Simulation summary

DFT-PBEsol run on amorphous SiO₂ with a surface OH density of 4.1 nm⁻², band of the antisymmetric C-H stretch of CH3 bonded to N (the highest in wavenumber of 3 such; one mode per cell) at the reacting site before the step O-H* + (O)2Hf(NEtMe)2* → (O)3Hf(NEtMe)* + HNEtMe (earlier: Hf(NEtMe)4 binds at O-H and loses NEtMe as HNEtMe, then the grafted group loses NEtMe as HNEtMe to another O-H), 1.5 nm² cell (remark: not checked against measurements; one small patch, and a learned potential made the glass) finished: infrared intensity (per cell, field normal to the surface) = 3.9 km/mol